Simulation summary

[r²SCAN] Ag2NiO2 in C2/m: density = 8.53 g cm⁻³, energy relative to the most stable decomposition products = 34 meV/atom, cohesion energy = 3.82 eV/atom, N(EF) = 0.32 per eV per atom
[r²SCAN] SrMn3Al9 in C2/m: density = 3.81 g cm⁻³, energy relative to the most stable decomposition products = 31 meV/atom, cohesion energy = 3.61 eV/atom, N(EF) = 0.38 per eV per atom
[r²SCAN] Ba4PbBi3O12 in C2/m: density = 7.98 g cm⁻³, energy relative to the most stable decomposition products = 5 meV/atom, cohesion energy = 4.57 eV/atom, N(EF) = 0.09 per eV per atom
[r2SCAN+rVV10] Ga4SnSb2Te in I-42m: density = 5.50 g cm⁻³, energy relative to the most stable decomposition products = 20 meV/atom, cohesion energy = 3.13 eV/atom
[r²SCAN] Au4Cd in I4/m: density = 16.66 g cm⁻³, energy relative to the most stable decomposition products = 1 meV/atom, cohesion energy = 3.08 eV/atom, N(EF) = 0.27 per eV per atom
[r²SCAN] Y3ZrN4 in C2/m: density = 6.21 g cm⁻³, energy relative to the most stable decomposition products = 1 meV/atom, cohesion energy = 6.62 eV/atom, N(EF) = 0.16 per eV per atom
[r²SCAN] Ag3HfTe4 in P-43m: density = 6.29 g cm⁻³, energy relative to the most stable decomposition products = 58 meV/atom, cohesion energy = 3.38 eV/atom, N(EF) = 1.08 per eV per atom
[r²SCAN] YPdAg2 in I4/mmm: density = 9.04 g cm⁻³, energy relative to the most stable decomposition products = 13 meV/atom, cohesion energy = 3.97 eV/atom, N(EF) = 0.32 per eV per atom
[r²SCAN] La3Sn7 in Cmmm: density = 7.18 g cm⁻³, energy relative to the most stable decomposition products = 1 meV/atom, cohesion energy = 4.13 eV/atom, N(EF) = 0.45 per eV per atom
[r²SCAN] La8Ge5S in I-4: density = 6.23 g cm⁻³, energy relative to the most stable decomposition products = 39 meV/atom, cohesion energy = 4.96 eV/atom, N(EF) = 1.01 per eV per atom
[r²SCAN] Cu2MgGeSe4 in I-42m: density = 4.96 g cm⁻³, energy relative to the most stable decomposition products = 18 meV/atom, cohesion energy = 3.52 eV/atom
[r2SCAN+rVV10] NbICl3 in Immm: density = 3.83 g cm⁻³, energy relative to the most stable decomposition products = 14 meV/atom, cohesion energy = 3.79 eV/atom